[r2SCAN] HfZrCSe (P-3m1): nearest-neighbour bond length d(Hf–C) = 2.32 angstrom, nearest-neighbour bond length d(Zr–C) = 2.33 angstrom, nearest-neighbour bond length d(Hf–Se) = 2.76 angstrom
[r2SCAN] intermetallic HfNbGa2 (Amm2): mean ε2 over 800–2500 nm (interband only, no Drude term) = 24
[r2SCAN] intermetallic Sc2Al (P6_3/mmc): Sc 3d contribution to N(E_F) in states per eV per Sc atom = 1.16, Al 3p contribution to N(E_F) in states per eV per Al atom = 0.19
[r2SCAN+rVV10] lanthanum tin telluride (LaSnTe) (P4/nmm): nearest-neighbour Sn–Sn distance = 3.09 angstrom, nearest-neighbour bond length d(La–Te) = 3.21 angstrom